DFT results

crystal & space group & case & theory & remark & isotropic ⁶⁹Ga hyperfine coupling a [MHz] & axial ⁶⁹Ga hyperfine coupling b (A∥ = a + 2b) [MHz] \\
\hline
alpha-gallium nitride & - & W at an interstitial site, charge +3, spin 1/2, about Cs symmetry, nucleus: Ga with 4 N at 1.91 to 2.02 Å, 2.91 Å from the atom with the most spin & DFT-HSE06 & the isotropic part lacks core polarization & 19.0 & 0.76 \\
β-gallium(III) oxide & - & Ti-on-Ga substitution paired with a vacancy on the Ga sublattice, charge 0, spin 1, on the Ga site with 4 O at a mean 1.84 Å and the Ga site with 4 O at a mean 1.84 Å, about C2h symmetry, nucleus: Ga with 4 O at 1.83 to 1.88 Å, 3.25 Å from the atom with the most spin, mean of 4 alike & DD-PBE0 on HSE06 geometries & the isotropic part lacks core polarization & -1.51 & 0.20 \\
IGZO (InGaZnO4) & P2/m & Cr-on-Ga substitution, Ga and Zn ordered in rows, charge +1, spin 1, about Cs symmetry, nucleus: Ga with 4 O at 1.87 to 1.88 Å, 3.18 Å from the atom with the most spin & DD-PBE0 on HSE06 geometries & the isotropic part lacks core polarization & 18.5 & 1.25 \\